DFT results

Crystal; Space group; Functional; Remark; Undoped conductivity over relaxation time (a, 600 K) [×10¹⁸ per Ω m s]; Undoped conductivity over relaxation time (a, 900 K) [×10¹⁸ per Ω m s]; Undoped conductivity over relaxation time (c, 600 K) [×10¹⁸ per Ω m s]; Undoped conductivity over relaxation time (c, 900 K) [×10¹⁸ per Ω m s]
Ag2ZnSiTe4; I-4; r²SCAN with spin–orbit coupling; The undoped crystal's own electrons and holes change the coefficient by 10 μV/K or more up to 10¹⁸ per cm³ at 900 K, and the second set's often at heavier doping and lower temperature too. Those values hang on the gap, and on giving electrons and holes the same relaxation time. r2SCAN usually makes a gap too narrow. HSE06 gives these bands a gap of 1.38 eV; 0.00027; 0.013; 0.00026; 0.011